antipolar orthorhombic (Pbca) HfO2 with In on 6.25% of the cation sites and compensating vacancies on 1.56% of the O sites, clamped to the polar phase's (111) plane at 0% biaxial strain, in its own lowest orientation, one quasi-random Hf30In2O63 cell | r2SCAN+rVV10 | effective coordination number (ECN) of In: 6.4 | mean bond length around In: 2.183 Å | effective coordination number (ECN) of Hf: 6.7 | mean bond length around Hf: 2.130 Å | effective coordination number (ECN) of O: 3.4 | mean bond length around O: 2.132 Å